Simulation summary

compound & system & theory & remark & result \\
\hline
clean W-terminated WC(0001) surface with an adsorbed Mn_4 cluster & most stable three-dimensional or standing geometry & r²SCAN+rVV10 & - & r$_{min}$(Mn-Mn) within the cluster 2.64 Å; d$_{min}$(W_surf) 2.72 Å; Q$_{Bader}$ of the cluster 0.49 e; cluster-projected net spin moment, Hirshfeld scheme 8.7 μB; cluster/support interaction energy with the isolated cluster kept at its adsorbed geometry (positive for attraction) 8.01 eV \\
Mn_4 cluster on the bare TiSi$_2$(001) surface of the C54 phase & most favorable lying-down configuration & r²SCAN+rVV10 & its magnetic state differs between methods; the thin slab distorts; the surface is metastable, as it has a lower form & r$_{min}$(Mn-Mn) within the cluster 2.68 Å; d$_{min}$(Si_surf) 2.40 Å; Q$_{Bader}$ of the cluster 0.44 e; cluster-projected net spin moment, Hirshfeld scheme 16.1 μB; cluster/support interaction energy with the isolated cluster kept at its adsorbed geometry (positive for attraction) 8.67 eV \\